First-principles data

Within mBEEF, Zr₃Nb₃C₂N₄ in P4mm is found to have an average DOS within approximately ±0.4 eV of the Fermi level of 0.348 states/eV per atom.
Ca5Sn2Sb in Fmmm was studied in DFT-HSE06, where its average DOS within approximately ±0.4 eV of the Fermi level equals 0.246 states/eV per atom.
Hᵢ× in MgAuIn in P6̄2m (cell size N_atoms = 27) was studied in OFR2, where its average DOS within approximately ±0.4 eV of the Fermi level equals 0.312 states/eV per atom.
Within r2SCAN+SOC, Pt_Al in Ti₂AlN MAX phase (x_Pt = 12.5%) is found to have an average DOS within approximately ±0.4 eV of the Fermi level of 0.425 states/eV per atom.
Within DFT-r2SCAN, As_S (site 3 of 4) in W₂MoVS₈ in Imm2 (1-in-16 replacement) is found to have an average DOS within approximately ±0.4 eV of the Fermi level of 0.414 states/eV per atom.
PtPd₁₂In₃ in P4/mmm was studied in r2SCAN+D3(BJ)-ATM+SOC, where its average DOS within approximately ±0.4 eV of the Fermi level equals 0.856 states/eV per atom.
Within DFT-PBEsol, V_W× (site 5 of 5) in W₅MoN₆ in P3m1 (cell size N_atoms = 48) is found to have an average DOS within approximately ±0.4 eV of the Fermi level of 0.605 states/eV per atom.
A neutral Al vacancy (13-fold site) in CoAl3 in Cmcm (24-atom cell) was studied in r2SCAN+rVV10 (remark: doubtful: a missing or small moment may come from starting with too little spin, or none), where its average DOS within approximately ±0.4 eV of the Fermi level equals 0.375 states/eV per atom.
Cuᵢ× in ZrTa₂Pt₂Se₁₀ in P3m1 (cell size N_atoms = 45) was studied in rev-vdW-DF2, where its average DOS within approximately ±0.4 eV of the Fermi level equals 0.276 states/eV per atom.
Ti₈ZnSb₂ in P1̄ was studied in HSE12s, where its average DOS within approximately ±0.4 eV of the Fermi level equals 0.746 states/eV per atom.
La_Al× in Ca₂LaAlN in P4/mmm (cell size N_atoms = 30) was studied in DFT (LDA), where its average DOS within approximately ±0.4 eV of the Fermi level equals 0.671 states/eV per atom.
Within DFT-HSE06, V_In× in CaZnIn in Pnma (cell size N_atoms = 24) is found to have an average DOS within approximately ±0.4 eV of the Fermi level of 0.371 states/eV per atom.